First-principles data

glassy InGaZnO4, O atom (bonded to 2 In, 1 Ga and 1 Zn at 1.89 to 2.30 Å), pristine structure from quench run 1 by LAK on r2SCAN geometries (remark: such values missed their lab check; a learned potential made the glass) → quadrupole coupling C_Q of ¹⁷O -2.64 MHz